Relaxed structures from a DFT study of Ru(tmm)(CO)3 adsorbed on Al-terminated RuAl(100) precovered with 6.2 CH3 per nm²

They can include metastable forms and reference structures, such as a clean host or a free molecule. Learned potentials proposed many of the starting structures, and made any amorphous part.

A slab (Al72C17H36O3Ru55), relaxed in rev-vdW-DF2 with the first 72 atoms held:
183
Lattice="12.6974 0 0 0 12.6974 0 0 0 30" pbc="T T F"
Al 0 0 6
Al 4.233 0 6
Al 8.465 0 6
Al 2.116 2.116 6
Al 6.349 2.116 6
Al 10.581 2.116 6
Al 0 4.233 6
Al 4.233 4.233 6
Al 8.465 4.233 6
Al 2.116 6.349 6
Al 6.349 6.349 6
Al 10.581 6.349 6
Al 0 8.465 6
Al 4.233 8.465 6
Al 8.465 8.465 6
Al 2.116 10.581 6
Al 6.349 10.581 6
Al 10.581 10.581 6
Ru 2.116 0 7.496
Ru 6.349 0 7.496
Ru 10.581 0 7.496
Ru 0 2.116 7.496
Ru 4.233 2.116 7.496
Ru 8.465 2.116 7.496
Ru 2.116 4.233 7.496
Ru 6.349 4.233 7.496
Ru 10.581 4.233 7.496
Ru 0 6.349 7.496
Ru 4.233 6.349 7.496
Ru 8.465 6.349 7.496
Ru 2.116 8.465 7.496
Ru 6.349 8.465 7.496
Ru 10.581 8.465 7.496
Ru 0 10.581 7.496
Ru 4.233 10.581 7.496
Ru 8.465 10.581 7.496
Al 0 0 8.993
Al 4.233 0 8.993
Al 8.465 0 8.993
Al 2.116 2.116 8.993
Al 6.349 2.116 8.993
Al 10.581 2.116 8.993
Al 0 4.233 8.993
Al 4.233 4.233 8.993
Al 8.465 4.233 8.993
Al 2.116 6.349 8.993
Al 6.349 6.349 8.993
Al 10.581 6.349 8.993
Al 0 8.465 8.993
Al 4.233 8.465 8.993
Al 8.465 8.465 8.993
Al 2.116 10.581 8.993
Al 6.349 10.581 8.993
Al 10.581 10.581 8.993
Ru 2.116 0 10.489
Ru 6.349 0 10.489
Ru 10.581 0 10.489
Ru 0 2.116 10.489
Ru 4.233 2.116 10.489
Ru 8.465 2.116 10.489
Ru 2.116 4.233 10.489
Ru 6.349 4.233 10.489
Ru 10.581 4.233 10.489
Ru 0 6.349 10.489
Ru 4.233 6.349 10.489
Ru 8.465 6.349 10.489
Ru 2.116 8.465 10.489
Ru 6.349 8.465 10.489
Ru 10.581 8.465 10.489
Ru 0 10.581 10.489
Ru 4.233 10.581 10.489
Ru 8.465 10.581 10.489
Al 2.117 2.116 11.947
Al 8.465 0 11.986
Al 6.345 2.116 11.96
Al 10.584 2.116 11.96
Al 4.238 4.236 11.989
Al 8.465 4.232 11.985
Al 12.692 4.235 11.987
Al 2.116 6.34 11.961
Al 6.352 6.347 11.983
Al 10.578 6.346 11.981
Al 4.235 8.465 11.956
Al 8.463 8.465 11.958
Al 12.695 8.465 11.954
Al 2.116 10.589 11.962
Al 6.352 10.583 11.983
Al 10.578 10.583 11.981
Al 4.238 12.694 11.989
Al 12.692 12.695 11.987
Ru 4.235 2.116 13.474
Ru 8.465 2.116 13.453
Ru 12.694 2.116 13.472
Ru 2.116 4.242 13.503
Ru 6.35 4.28 13.54
Ru 10.581 4.281 13.541
Ru 4.262 6.311 13.543
Ru 8.466 6.295 13.528
Ru 12.667 6.307 13.541
Ru 2.118 8.465 13.452
Ru 6.346 8.465 13.468
Ru 10.579 8.464 13.463
Ru 4.262 10.619 13.543
Ru 8.466 10.633 13.528
Ru 12.668 10.622 13.541
Ru 6.349 12.649 13.541
Ru 10.581 12.649 13.54
Ru 2.116 12.688 13.503
Al 2.116 2.116 14.714
Al 6.354 2.116 14.711
Al 10.576 2.116 14.709
Al 4.234 8.465 14.733
Al 8.464 8.465 14.7
Al 12.692 8.465 14.711
Al 2.116 6.357 14.764
Al 2.117 10.572 14.766
Al 0 0.041 15.076
Al 4.231 0.04 15.074
Al 8.466 0.052 15.075
Al 0 4.191 15.076
Al 4.233 4.192 15.073
Al 8.466 4.179 15.076
Al 6.377 6.389 15.08
Al 10.556 6.391 15.083
Al 6.377 10.541 15.082
Al 10.557 10.538 15.082
C 0.088 0.24 17.066
C 4.124 0.2 17.066
C 8.469 0.298 17.059
C 8.469 3.93 17.06
C 0.095 4.001 17.066
C 4.139 4.027 17.065
C 6.366 6.634 17.061
C 10.552 6.635 17.067
C 6.365 10.301 17.064
C 10.567 10.293 17.064
H 3.253 0.796 17.386
H 0.902 0.92 17.371
H 7.576 0.853 17.398
H 9.346 0.88 17.392
H 0.964 3.397 17.376
H 3.297 3.392 17.388
H 7.586 3.358 17.396
H 9.356 3.365 17.395
H 9.631 7.133 17.417
H 0.875 7.238 17.425
H 5.492 7.235 17.364
H 7.259 7.177 17.416
H 11.387 7.278 17.391
H 11.405 9.648 17.379
H 0.909 9.716 17.408
H 5.492 9.7 17.368
H 7.259 9.762 17.422
H 9.649 9.797 17.424
H 5.018 0.687 17.494
H 11.852 0.668 17.472
H 11.897 3.498 17.471
H 5.054 3.58 17.489
H 4.04 11.911 17.549
H 8.466 4.882 17.608
H 0.174 4.968 17.587
H 4.012 5.008 17.55
H 6.321 5.685 17.613
H 10.637 5.687 17.618
H 10.661 11.239 17.617
H 6.318 11.252 17.612
H 0.251 11.983 17.59
H 8.486 12.043 17.606
C 1.787 7.255 18.027
C 1.821 9.683 18.01
C 2.569 8.458 18.094
H 2.264 6.289 18.205
H 2.324 10.638 18.173
C 3.622 8.452 19.07
H 4.154 7.521 19.27
H 4.182 9.369 19.253
Ru 1.535 8.488 19.908
C 12.308 8.513 20.056
O 11.164 8.524 20.167
C 1.819 9.925 21.145
C 1.79 7.071 21.175
O 1.979 6.205 21.909
O 2.022 10.805 21.858

A slab (Al72C17H36O3Ru55), relaxed in rev-vdW-DF2 with the first 72 atoms held:
183
Lattice="12.6974 0 0 0 12.6974 0 0 0 30" pbc="T T F"
Al 0 0 6
Al 4.233 0 6
Al 8.465 0 6
Al 2.116 2.116 6
Al 6.349 2.116 6
Al 10.581 2.116 6
Al 0 4.233 6
Al 4.233 4.233 6
Al 8.465 4.233 6
Al 2.116 6.349 6
Al 6.349 6.349 6
Al 10.581 6.349 6
Al 0 8.465 6
Al 4.233 8.465 6
Al 8.465 8.465 6
Al 2.116 10.581 6
Al 6.349 10.581 6
Al 10.581 10.581 6
Ru 2.116 0 7.496
Ru 6.349 0 7.496
Ru 10.581 0 7.496
Ru 0 2.116 7.496
Ru 4.233 2.116 7.496
Ru 8.465 2.116 7.496
Ru 2.116 4.233 7.496
Ru 6.349 4.233 7.496
Ru 10.581 4.233 7.496
Ru 0 6.349 7.496
Ru 4.233 6.349 7.496
Ru 8.465 6.349 7.496
Ru 2.116 8.465 7.496
Ru 6.349 8.465 7.496
Ru 10.581 8.465 7.496
Ru 0 10.581 7.496
Ru 4.233 10.581 7.496
Ru 8.465 10.581 7.496
Al 0 0 8.993
Al 4.233 0 8.993
Al 8.465 0 8.993
Al 2.116 2.116 8.993
Al 6.349 2.116 8.993
Al 10.581 2.116 8.993
Al 0 4.233 8.993
Al 4.233 4.233 8.993
Al 8.465 4.233 8.993
Al 2.116 6.349 8.993
Al 6.349 6.349 8.993
Al 10.581 6.349 8.993
Al 0 8.465 8.993
Al 4.233 8.465 8.993
Al 8.465 8.465 8.993
Al 2.116 10.581 8.993
Al 6.349 10.581 8.993
Al 10.581 10.581 8.993
Ru 2.116 0 10.489
Ru 6.349 0 10.489
Ru 10.581 0 10.489
Ru 0 2.116 10.489
Ru 4.233 2.116 10.489
Ru 8.465 2.116 10.489
Ru 2.116 4.233 10.489
Ru 6.349 4.233 10.489
Ru 10.581 4.233 10.489
Ru 0 6.349 10.489
Ru 4.233 6.349 10.489
Ru 8.465 6.349 10.489
Ru 2.116 8.465 10.489
Ru 6.349 8.465 10.489
Ru 10.581 8.465 10.489
Ru 0 10.581 10.489
Ru 4.233 10.581 10.489
Ru 8.465 10.581 10.489
Al 10.588 6.352 11.95
Al 6.353 10.58 11.945
Al 10.576 10.579 11.944
Al 0.008 0.01 11.993
Al 4.225 0.007 11.994
Al 8.465 0.001 11.983
Al 2.117 2.126 11.982
Al 6.335 2.116 11.954
Al 10.595 2.115 11.954
Al 0.015 4.231 12.007
Al 4.216 4.23 12.009
Al 8.464 4.231 11.979
Al 2.115 6.332 11.978
Al 6.342 6.351 11.95
Al 0.007 8.459 11.992
Al 4.225 8.459 11.99
Al 8.464 8.465 11.987
Al 2.116 10.587 11.959
Ru 2.116 0.042 13.543
Ru 6.357 0.001 13.478
Ru 10.573 0.002 13.476
Ru 0.048 2.11 13.538
Ru 4.189 2.108 13.536
Ru 8.464 2.118 13.504
Ru 6.359 4.231 13.475
Ru 10.571 4.231 13.472
Ru 8.465 6.347 13.5
Ru 0.019 6.354 13.515
Ru 4.212 6.356 13.512
Ru 2.117 8.45 13.534
Ru 6.353 8.465 13.489
Ru 10.573 8.466 13.489
Ru 0.001 10.584 13.472
Ru 4.231 10.579 13.474
Ru 8.465 10.582 13.505
Ru 2.112 4.202 13.581
Al 6.327 2.116 14.726
Al 10.605 2.116 14.721
Al 6.339 6.348 14.723
Al 10.59 6.347 14.724
Al 2.116 10.597 14.73
Al 6.345 10.584 14.723
Al 10.585 10.584 14.723
Al 2.115 6.329 14.863
Al 8.467 0.011 15.05
Al 4.269 4.242 15.04
Al 4.249 8.481 15.044
Al 12.68 8.489 15.033
Al 2.122 2.115 15.126
Al 8.47 4.23 15.051
Al 12.653 4.241 15.054
Al 8.46 8.459 15.052
Al 4.263 12.668 15.052
Al 12.666 12.673 15.053
O 2.105 6.409 16.909
C 12.263 4.325 17.028
C 4.581 4.363 17.026
C 4.386 8.595 17.044
C 12.531 8.625 17.028
C 4.53 12.431 17.027
C 12.388 12.467 17.032
C 8.478 0.055 17.051
C 2.17 1.983 17.119
C 8.488 4.234 17.053
C 8.437 8.418 17.055
H 5.367 11.738 17.23
H 11.472 11.885 17.241
H 11.586 5.166 17.264
H 5.154 5.275 17.281
H 11.763 9.36 17.326
H 9.309 0.667 17.441
H 1.994 0.949 17.445
H 11.743 3.41 17.367
H 5.166 3.504 17.4
H 7.747 7.646 17.439
H 5.216 9.255 17.351
H 7.545 0.485 17.456
H 4.774 0.68 17.54
H 12.269 0.74 17.544
H 3.151 2.28 17.511
H 9.048 3.376 17.461
H 7.469 4.178 17.471
H 8.953 5.147 17.465
H 4.572 7.616 17.518
H 12.244 7.665 17.489
H 9.432 8.196 17.479
H 0.777 8.951 17.501
H 3.471 9.013 17.501
H 8.112 9.38 17.49
H 8.587 11.748 17.497
H 0.522 11.939 17.529
H 3.644 12.012 17.534
H 1.405 2.611 17.597
H 3.647 4.389 17.603
H 0.451 4.435 17.672
C 2.047 6.441 18.083
H 2.684 3.744 19.597
H 4.554 5.388 19.67
Ru 1.93 6.493 19.956
C 0 6.491 20.061
C 2.171 8.402 20.137
O 11.552 6.46 20.15
O 2.334 9.533 20.26
C 2.214 4.302 20.409
C 4.037 5.896 20.485
H 1.335 3.837 20.858
H 4.595 6.682 20.997
C 3.008 5.198 21.199
C 2.27 5.997 22.134
H 1.397 5.565 22.625
H 2.79 6.782 22.683

A slab (Al72C17H36O3Ru55), relaxed in rev-vdW-DF2 with the first 72 atoms held:
183
Lattice="12.6974 0 0 0 12.6974 0 0 0 30" pbc="T T F"
Al 0 0 6
Al 4.233 0 6
Al 8.465 0 6
Al 2.116 2.116 6
Al 6.349 2.116 6
Al 10.581 2.116 6
Al 0 4.233 6
Al 4.233 4.233 6
Al 8.465 4.233 6
Al 2.116 6.349 6
Al 6.349 6.349 6
Al 10.581 6.349 6
Al 0 8.465 6
Al 4.233 8.465 6
Al 8.465 8.465 6
Al 2.116 10.581 6
Al 6.349 10.581 6
Al 10.581 10.581 6
Ru 2.116 0 7.496
Ru 6.349 0 7.496
Ru 10.581 0 7.496
Ru 0 2.116 7.496
Ru 4.233 2.116 7.496
Ru 8.465 2.116 7.496
Ru 2.116 4.233 7.496
Ru 6.349 4.233 7.496
Ru 10.581 4.233 7.496
Ru 0 6.349 7.496
Ru 4.233 6.349 7.496
Ru 8.465 6.349 7.496
Ru 2.116 8.465 7.496
Ru 6.349 8.465 7.496
Ru 10.581 8.465 7.496
Ru 0 10.581 7.496
Ru 4.233 10.581 7.496
Ru 8.465 10.581 7.496
Al 0 0 8.993
Al 4.233 0 8.993
Al 8.465 0 8.993
Al 2.116 2.116 8.993
Al 6.349 2.116 8.993
Al 10.581 2.116 8.993
Al 0 4.233 8.993
Al 4.233 4.233 8.993
Al 8.465 4.233 8.993
Al 2.116 6.349 8.993
Al 6.349 6.349 8.993
Al 10.581 6.349 8.993
Al 0 8.465 8.993
Al 4.233 8.465 8.993
Al 8.465 8.465 8.993
Al 2.116 10.581 8.993
Al 6.349 10.581 8.993
Al 10.581 10.581 8.993
Ru 2.116 0 10.489
Ru 6.349 0 10.489
Ru 10.581 0 10.489
Ru 0 2.116 10.489
Ru 4.233 2.116 10.489
Ru 8.465 2.116 10.489
Ru 2.116 4.233 10.489
Ru 6.349 4.233 10.489
Ru 10.581 4.233 10.489
Ru 0 6.349 10.489
Ru 4.233 6.349 10.489
Ru 8.465 6.349 10.489
Ru 2.116 8.465 10.489
Ru 6.349 8.465 10.489
Ru 10.581 8.465 10.489
Ru 0 10.581 10.489
Ru 4.233 10.581 10.489
Ru 8.465 10.581 10.489
Al 2.116 6.35 11.943
Al 4.241 0.002 11.952
Al 8.489 0.004 11.972
Al 2.109 2.128 11.955
Al 6.355 2.115 11.973
Al 10.57 2.111 11.987
Al 4.239 4.236 11.983
Al 8.466 4.234 11.984
Al 12.687 4.221 11.996
Al 6.345 6.341 11.958
Al 10.588 6.351 11.962
Al 4.239 8.467 11.986
Al 8.468 8.465 11.987
Al 12.687 8.475 11.996
Al 2.103 10.57 11.954
Al 6.352 10.578 11.967
Al 10.573 10.588 11.98
Al 0.001 12.696 11.973
Ru 2.103 0.003 13.436
Ru 6.356 0.01 13.477
Ru 10.657 0.004 13.523
Ru 12.651 2.112 13.546
Ru 4.264 2.157 13.523
Ru 8.46 2.174 13.529
Ru 2.115 4.231 13.484
Ru 6.346 4.176 13.539
Ru 10.581 4.183 13.541
Ru 4.233 6.348 13.482
Ru 8.467 6.346 13.455
Ru 12.694 6.35 13.48
Ru 2.112 8.464 13.49
Ru 6.347 8.482 13.529
Ru 8.477 10.537 13.52
Ru 4.243 10.553 13.527
Ru 12.64 10.58 13.549
Ru 10.584 8.518 13.55
Al 4.216 0.009 14.709
Al 8.502 0.011 14.69
Al 2.112 2.12 14.721
Al 2.111 6.347 14.717
Al 6.352 6.328 14.711
Al 10.58 6.348 14.715
Al 2.092 10.578 14.716
Al 6.369 10.608 14.841
Al 4.226 8.433 15.049
Al 6.364 2.071 15.078
Al 10.547 2.082 15.101
Al 0.007 4.244 15.063
Al 4.222 4.266 15.064
Al 8.459 4.287 15.075
Al 8.458 8.406 15.061
Al 0.005 8.455 15.072
Al 10.538 10.627 15.105
Al 0.081 12.688 15.075
O 6.319 10.77 16.879
C 8.372 8.146 17.047
C 0.687 12.642 17.009
C 6.295 1.742 17.054
C 10.468 1.945 17.091
C 0.137 4.408 17.054
C 4.093 4.387 17.061
C 8.37 4.548 17.059
C 0.128 8.358 17.069
C 4.119 8.401 17.051
C 10.265 10.88 17.075
H 1.592 12.007 17.092
H 5.411 1.128 17.311
H 7.49 5.152 17.341
H 7.489 7.55 17.337
H 9.185 11.002 17.275
H 0.988 0.951 17.356
H 7.185 1.179 17.384
H 9.546 1.432 17.416
H 0.953 5.088 17.352
H 3.335 5.125 17.374
H 9.256 5.085 17.442
H 3.459 7.598 17.419
H 9.255 7.602 17.426
H 0.944 7.693 17.399
H 3.7 9.352 17.427
H 10.754 11.796 17.433
H 11.316 1.376 17.5
H 0.329 3.439 17.545
H 3.808 3.423 17.515
H 5.048 4.692 17.522
H 11.907 4.811 17.497
H 11.896 7.975 17.526
H 5.099 8.257 17.537
H 0.319 9.351 17.514
H 10.475 2.93 17.576
H 8.303 3.6 17.61
H 8.329 9.089 17.609
H 6.242 2.654 17.667
H 10.616 10.04 17.695
H 12.661 12.251 17.739
C 6.375 10.866 18.052
H 3.861 12.236 19.166
H 3.879 9.793 19.642
Ru 6.403 11.127 19.905
C 7.692 12.571 19.939
O 8.441 0.741 20.014
C 4.534 12.376 20.015
H 4.719 0.713 20.308
C 7.65 9.723 20.38
C 4.538 10.001 20.485
O 8.359 8.875 20.692
C 4.63 11.336 20.998
H 4.732 9.162 21.155
C 5.643 11.533 21.994
H 5.853 12.545 22.342
H 5.853 10.729 22.7

A slab (Al72C17H36O3Ru55), relaxed in rev-vdW-DF2 with the first 72 atoms held:
183
Lattice="12.6974 0 0 0 12.6974 0 0 0 30" pbc="T T F"
Al 0 0 6
Al 4.233 0 6
Al 8.465 0 6
Al 2.116 2.116 6
Al 6.349 2.116 6
Al 10.581 2.116 6
Al 0 4.233 6
Al 4.233 4.233 6
Al 8.465 4.233 6
Al 2.116 6.349 6
Al 6.349 6.349 6
Al 10.581 6.349 6
Al 0 8.465 6
Al 4.233 8.465 6
Al 8.465 8.465 6
Al 2.116 10.581 6
Al 6.349 10.581 6
Al 10.581 10.581 6
Ru 2.116 0 7.496
Ru 6.349 0 7.496
Ru 10.581 0 7.496
Ru 0 2.116 7.496
Ru 4.233 2.116 7.496
Ru 8.465 2.116 7.496
Ru 2.116 4.233 7.496
Ru 6.349 4.233 7.496
Ru 10.581 4.233 7.496
Ru 0 6.349 7.496
Ru 4.233 6.349 7.496
Ru 8.465 6.349 7.496
Ru 2.116 8.465 7.496
Ru 6.349 8.465 7.496
Ru 10.581 8.465 7.496
Ru 0 10.581 7.496
Ru 4.233 10.581 7.496
Ru 8.465 10.581 7.496
Al 0 0 8.993
Al 4.233 0 8.993
Al 8.465 0 8.993
Al 2.116 2.116 8.993
Al 6.349 2.116 8.993
Al 10.581 2.116 8.993
Al 0 4.233 8.993
Al 4.233 4.233 8.993
Al 8.465 4.233 8.993
Al 2.116 6.349 8.993
Al 6.349 6.349 8.993
Al 10.581 6.349 8.993
Al 0 8.465 8.993
Al 4.233 8.465 8.993
Al 8.465 8.465 8.993
Al 2.116 10.581 8.993
Al 6.349 10.581 8.993
Al 10.581 10.581 8.993
Ru 2.116 0 10.489
Ru 6.349 0 10.489
Ru 10.581 0 10.489
Ru 0 2.116 10.489
Ru 4.233 2.116 10.489
Ru 8.465 2.116 10.489
Ru 2.116 4.233 10.489
Ru 6.349 4.233 10.489
Ru 10.581 4.233 10.489
Ru 0 6.349 10.489
Ru 4.233 6.349 10.489
Ru 8.465 6.349 10.489
Ru 2.116 8.465 10.489
Ru 6.349 8.465 10.489
Ru 10.581 8.465 10.489
Ru 0 10.581 10.489
Ru 4.233 10.581 10.489
Ru 8.465 10.581 10.489
Al 4.236 12.686 11.949
Al 0.007 -0.001 11.953
Al 8.456 0.002 11.953
Al 2.111 2.119 11.961
Al 6.356 2.133 11.987
Al 10.582 2.11 11.977
Al 4.248 4.231 11.986
Al 8.456 4.246 11.984
Al 12.672 4.224 11.968
Al 6.345 6.346 11.986
Al 10.578 6.349 11.966
Al 2.13 6.374 11.965
Al 0.001 8.451 11.978
Al 4.233 8.471 11.995
Al 8.46 8.467 11.988
Al 2.12 10.582 11.986
Al 6.351 10.567 12.002
Al 10.585 10.576 11.973
Ru 2.075 4.245 13.444
Ru 10.586 12.686 13.437
Ru 2.117 0.009 13.462
Ru 6.346 0 13.474
Ru 4.255 2.122 13.501
Ru 8.461 2.169 13.521
Ru 10.571 4.178 13.499
Ru 0.037 6.331 13.484
Ru 4.253 6.364 13.478
Ru 8.418 6.368 13.489
Ru 2.095 8.498 13.53
Ru 10.597 8.514 13.508
Ru 0.008 10.524 13.521
Ru 4.23 10.543 13.526
Ru 8.478 10.536 13.523
Ru 12.679 2.155 13.556
Ru 6.374 4.234 13.57
Ru 6.346 8.465 13.562
Al 10.577 6.348 14.674
Al 4.232 12.68 14.725
Al 8.475 12.695 14.689
Al 12.692 12.683 14.707
Al 2.143 2.153 14.799
Al 4.214 4.224 14.874
Al 2.162 6.354 14.854
Al 6.345 2.122 15.039
Al 10.546 2.041 15.06
Al 8.501 4.297 15.065
Al 12.637 4.265 15.07
Al 6.308 6.344 15.072
Al 8.497 8.439 15.075
Al 12.691 8.394 15.081
Al 4.194 8.465 15.07
Al 2.101 10.633 15.056
Al 6.365 10.589 15.06
Al 10.606 10.623 15.064
O 2.496 5.768 16.664
C 3.183 4.733 16.76
C 10.361 1.579 17.005
C 8.926 4.615 16.995
C 3.785 8.491 17.031
C 10.769 10.895 17.038
C 2.016 11.117 16.998
H 6.789 0.735 17.066
H 9.515 0.88 17.142
C 6.535 1.808 17.051
C 12.452 4.449 17.054
C 6.132 6.33 17.061
C 0.007 8.074 17.056
C 8.774 8.357 17.051
C 6.446 10.748 17.054
H 1.46 12.058 17.139
H 9.94 4.264 17.205
H 8.922 5.699 17.188
H 2.708 8.641 17.179
H 7.45 2.361 17.307
H 11.804 5.311 17.281
H 9.77 7.941 17.277
H 11.639 11.53 17.279
H 11.251 1.054 17.384
H 5.204 5.827 17.364
H 0.812 7.39 17.364
H 11.761 7.604 17.38
H 3.024 11.274 17.416
H 7.349 11.292 17.387
H 11.99 3.564 17.511
H 6.962 5.808 17.545
H 6.094 7.348 17.467
H 4.045 7.557 17.536
H 4.302 9.311 17.549
H 8.741 9.355 17.506
H 6.481 9.761 17.538
H 5.575 11.276 17.473
H 9.885 11.392 17.469
H 0.698 4.638 17.578
H 8.037 7.736 17.57
H 0.115 8.996 17.643
H 10.905 9.95 17.576
H 1.532 10.363 17.634
H 4.394 0.223 17.743
C 1.875 2.179 17.694
H 10.17 2.423 17.679
H 8.262 4.152 17.741
Ru 3.501 3.18 17.781
O 0.938 1.547 17.957
C 5.52 2.037 18.104
C 4.482 1.12 18.359
H 6.147 4.071 18.581
C 5.46 3.268 18.85
H 4.026 1.047 19.347
C 2.901 3.93 19.373
H 5.242 3.207 19.918
O 2.505 4.442 20.33

A slab (Al72C17H36O3Ru55), relaxed in rev-vdW-DF2 with the first 72 atoms held:
183
Lattice="12.6974 0 0 0 12.6974 0 0 0 30" pbc="T T F"
Al 0 0 6
Al 4.233 0 6
Al 8.465 0 6
Al 2.116 2.116 6
Al 6.349 2.116 6
Al 10.581 2.116 6
Al 0 4.233 6
Al 4.233 4.233 6
Al 8.465 4.233 6
Al 2.116 6.349 6
Al 6.349 6.349 6
Al 10.581 6.349 6
Al 0 8.465 6
Al 4.233 8.465 6
Al 8.465 8.465 6
Al 2.116 10.581 6
Al 6.349 10.581 6
Al 10.581 10.581 6
Ru 2.116 0 7.496
Ru 6.349 0 7.496
Ru 10.581 0 7.496
Ru 0 2.116 7.496
Ru 4.233 2.116 7.496
Ru 8.465 2.116 7.496
Ru 2.116 4.233 7.496
Ru 6.349 4.233 7.496
Ru 10.581 4.233 7.496
Ru 0 6.349 7.496
Ru 4.233 6.349 7.496
Ru 8.465 6.349 7.496
Ru 2.116 8.465 7.496
Ru 6.349 8.465 7.496
Ru 10.581 8.465 7.496
Ru 0 10.581 7.496
Ru 4.233 10.581 7.496
Ru 8.465 10.581 7.496
Al 0 0 8.993
Al 4.233 0 8.993
Al 8.465 0 8.993
Al 2.116 2.116 8.993
Al 6.349 2.116 8.993
Al 10.581 2.116 8.993
Al 0 4.233 8.993
Al 4.233 4.233 8.993
Al 8.465 4.233 8.993
Al 2.116 6.349 8.993
Al 6.349 6.349 8.993
Al 10.581 6.349 8.993
Al 0 8.465 8.993
Al 4.233 8.465 8.993
Al 8.465 8.465 8.993
Al 2.116 10.581 8.993
Al 6.349 10.581 8.993
Al 10.581 10.581 8.993
Ru 2.116 0 10.489
Ru 6.349 0 10.489
Ru 10.581 0 10.489
Ru 0 2.116 10.489
Ru 4.233 2.116 10.489
Ru 8.465 2.116 10.489
Ru 2.116 4.233 10.489
Ru 6.349 4.233 10.489
Ru 10.581 4.233 10.489
Ru 0 6.349 10.489
Ru 4.233 6.349 10.489
Ru 8.465 6.349 10.489
Ru 2.116 8.465 10.489
Ru 6.349 8.465 10.489
Ru 10.581 8.465 10.489
Ru 0 10.581 10.489
Ru 4.233 10.581 10.489
Ru 8.465 10.581 10.489
Al 6.344 2.12 11.949
Al 2.119 6.344 11.949
Al 6.345 6.346 11.949
Al 4.233 -0.001 11.983
Al 2.119 2.121 11.95
Al 10.583 2.102 11.959
Al 0 4.232 11.986
Al 4.233 4.232 11.995
Al 8.468 4.232 11.983
Al 10.581 6.364 11.959
Al 4.233 8.466 11.985
Al 8.473 8.472 12.001
Al 12.688 8.472 11.998
Al 2.101 10.581 11.957
Al 6.363 10.58 11.958
Al 10.579 10.582 11.977
Al 8.472 12.689 12
Al 12.689 12.69 12.001
Ru 2.126 -0.001 13.477
Ru 0 2.122 13.489
Ru 4.232 2.114 13.507
Ru 8.466 2.124 13.482
Ru 2.118 4.232 13.507
Ru 6.353 4.232 13.502
Ru 10.582 4.232 13.506
Ru 8.467 6.341 13.482
Ru 12.695 6.345 13.483
Ru 4.233 6.351 13.502
Ru 2.121 8.467 13.481
Ru 6.343 8.466 13.486
Ru 4.233 10.581 13.505
Ru 8.507 10.58 13.546
Ru 12.649 10.576 13.544
Ru 6.34 12.696 13.481
Ru 10.579 12.655 13.544
Ru 10.582 8.515 13.551
Al 2.114 2.112 14.74
Al 6.352 2.113 14.733
Al 10.581 2.093 14.737
Al 2.113 6.354 14.731
Al 6.352 6.351 14.732
Al 10.582 6.374 14.732
Al 2.092 10.581 14.729
Al 6.37 10.581 14.735
Al 0.029 0.016 15.045
Al 12.694 4.242 15.049
Al 8.431 0.028 15.051
Al 4.24 4.235 15.057
Al 8.474 4.233 15.056
Al 0.029 8.438 15.062
Al 8.441 8.435 15.058
Al 4.228 8.472 15.055
Al 10.574 10.59 15.135
Al 4.231 12.687 15.057
C 0.329 0.178 17.016
C 8.18 0.28 17.024
C 12.683 4.262 17.049
C 0.279 8.203 17.039
C 8.237 8.175 17.036
C 8.486 4.234 17.056
C 4.285 4.264 17.055
C 4.204 8.479 17.053
C 10.505 10.67 17.124
C 4.226 12.647 17.056
H 1.244 0.761 17.222
H 7.416 1.051 17.236
H 1.071 7.461 17.25
H 7.609 7.292 17.257
H 11.716 4.622 17.443
H 4.816 5.153 17.438
H 9.108 0.612 17.518
H 12.201 0.686 17.543
H 4.075 0.947 17.503
H 0.152 3.252 17.459
H 8.931 3.31 17.465
H 4.798 3.381 17.475
H 3.275 4.278 17.499
H 7.469 4.309 17.479
H 0.769 4.912 17.476
H 9.065 5.079 17.467
H 3.833 7.527 17.472
H 12.064 7.842 17.544
H 9.203 8.013 17.544
H 5.21 8.642 17.477
H 7.757 9.036 17.533
H 0.584 9.134 17.547
H 3.556 9.278 17.454
H 9.499 10.429 17.494
H 10.748 11.679 17.485
H 0.461 11.895 17.505
H 3.425 11.998 17.45
H 7.856 12.057 17.539
H 5.178 12.257 17.456
H 11.206 9.974 17.605
H 11.081 2.655 18.866
O 2.181 2.345 19.285
H 10.204 1.134 19.467
C 10.813 2.009 19.704
C 1.296 2.035 19.959
H 11.943 4.304 20.488
O 12.598 11.243 20.515
C 12.591 12.372 20.751
C 10.704 2.587 21.012
Ru 12.525 1.563 21.096
C 11.648 3.63 21.294
H 9.877 0.766 21.88
C 10.494 1.645 22.072
H 11.699 4.039 22.303
C 0.841 1.551 22.727
H 10.519 1.996 23.104
O 1.415 1.561 23.726
